Relaxed structures from a DFT study of one impact of a neutral 50 eV Ar atom on bare Ge(100), with buckled dimers (p(2×2)); incident along the normal, aimed at a point 0.1 Å from the middle of the widest gap between the top atoms, on a line that passes 1.88 Å from Ge 1.6 Å below the top and 0.26 Å from Ge 3.0 Å below the top

They can include metastable forms, forms that only their symmetry keeps from distorting, and reference structures, such as a clean host or a free molecule. Many lattices were held, and may come from another functional. Learned potentials proposed many of the starting structures, and made any amorphous part.

A slab after an impact (112 Ge and 32 H atoms), relaxed in r2SCAN with the first 64 atoms held:
144
Lattice="11.3135 11.3135 0 -11.3135 11.3135 0 0 0 23.7" pbc="T T F"
H -0.855 1.992 2
H 0.855 3.665 2
H -3.683 4.815 2.007
H 1.992 4.802 2
H -1.974 6.498 2.007
H 3.665 6.511 2
H -6.511 7.648 2
H -0.842 7.63 2.007
H 4.802 7.649 2
H -4.802 9.322 2
H 0.842 9.34 2.007
H 6.511 9.322 2
H -9.34 10.472 2.007
H -3.665 10.459 2
H 1.974 10.472 2.007
H 7.648 10.459 2
H -7.63 12.155 2.007
H -1.992 12.168 2
H 3.683 12.155 2.007
H 9.322 12.168 2
H -6.499 13.287 2.007
H -0.855 13.305 2
H 4.815 13.287 2.007
H -4.815 14.997 2.007
H 0.855 14.978 2
H 6.499 14.997 2.007
H -3.683 16.128 2.007
H 1.992 16.115 2
H -1.974 17.812 2.007
H 3.665 17.825 2
H -0.842 18.944 2.007
H 0.842 20.653 2.007
Ge 0 2.828 2.938
Ge -2.828 5.657 2.938
Ge 2.828 5.657 2.938
Ge -5.657 8.485 2.938
Ge 0 8.485 2.938
Ge 5.657 8.485 2.938
Ge -8.485 11.313 2.938
Ge -2.828 11.313 2.938
Ge 2.828 11.313 2.938
Ge 8.485 11.313 2.938
Ge -5.657 14.142 2.938
Ge 0 14.142 2.938
Ge 5.657 14.142 2.938
Ge -2.828 16.97 2.938
Ge 2.828 16.97 2.938
Ge 0 19.799 2.938
Ge 1.414 1.414 4.353
Ge -1.414 4.243 4.353
Ge 4.243 4.243 4.353
Ge -4.243 7.071 4.353
Ge 1.414 7.071 4.353
Ge 7.071 7.071 4.353
Ge -7.071 9.899 4.353
Ge -1.414 9.899 4.353
Ge 4.243 9.899 4.353
Ge 9.899 9.899 4.353
Ge -4.243 12.728 4.353
Ge 1.414 12.728 4.353
Ge 7.071 12.728 4.353
Ge -1.414 15.556 4.353
Ge 4.243 15.556 4.353
Ge 1.414 18.384 4.353
Ge 5.659 11.296 5.75
Ge 0.001 0.015 5.765
Ge 2.782 2.871 5.758
Ge -0.002 5.644 5.752
Ge -5.666 5.666 5.752
Ge 5.658 5.672 5.766
Ge -8.441 8.448 5.755
Ge 2.865 8.444 5.752
Ge -2.881 8.52 5.753
Ge 8.439 8.527 5.758
Ge -5.646 11.324 5.765
Ge -0.01 11.324 5.751
Ge -2.783 14.104 5.756
Ge 8.522 14.101 5.751
Ge 2.777 14.174 5.751
Ge 0.012 16.978 5.765
Ge -1.464 7.072 7.07
Ge 1.427 9.872 7.07
Ge -9.776 9.964 7.077
Ge 4.194 12.723 7.064
Ge -7.008 12.86 7.081
Ge 7.084 15.527 7.071
Ge -4.117 15.623 7.077
Ge -1.349 18.516 7.08
Ge 1.36 4.243 7.25
Ge -1.415 12.685 7.249
Ge 4.239 18.34 7.248
Ge 4.23 7.029 7.252
Ge -4.286 9.902 7.253
Ge 7.018 9.898 7.251
Ge 9.886 12.686 7.251
Ge 1.37 15.553 7.251
Ge -0.035 8.488 8.412
Ge 5.622 14.134 8.406
Ge -2.852 5.647 8.486
Ge 2.811 11.297 8.484
Ge -8.378 11.418 8.485
Ge -5.567 14.271 8.492
Ge -2.712 17.07 8.486
Ge 0.092 19.924 8.493
Ge -0.046 2.803 8.705
Ge 2.77 5.641 8.703
Ge -5.695 8.468 8.706
Ge 5.614 8.455 8.706
Ge -2.86 11.299 8.699
Ge 8.429 11.295 8.703
Ge -0.025 14.111 8.71
Ge 2.793 16.952 8.692
Ge 1.292 7.151 9.989
Ge -1.395 9.79 10.007
Ge -9.851 12.651 9.998
Ge -4.333 12.797 10.005
Ge 6.951 12.804 9.99
Ge 4.262 15.445 9.993
Ge -4.189 18.302 9.997
Ge 1.328 18.451 10.006
Ge -1.646 4.112 10.092
Ge -4.092 7.15 10.078
Ge -7.3 9.757 10.086
Ge 4.017 9.767 10.091
Ge 1.576 12.795 10.082
Ge -7.241 15.355 10.09
Ge -1.632 15.407 10.088
Ge -1.583 21.009 10.09
Ge -4.923 4.986 10.798
Ge -0.834 6.278 10.823
Ge 0.737 10.64 10.835
Ge -6.485 11.915 10.765
Ge 4.828 11.936 10.833
Ge -5.08 16.157 10.761
Ge -0.82 17.563 10.768
Ge 0.577 21.816 10.761
Ge -2.377 8.109 11.648
Ge 2.287 8.81 11.649
Ge -8.17 13.598 11.643
Ge 3.285 13.773 11.648
Ge -3.393 14.481 11.647
Ge 7.93 14.478 11.644
Ge -2.507 19.247 11.643
Ge 2.261 20.138 11.65
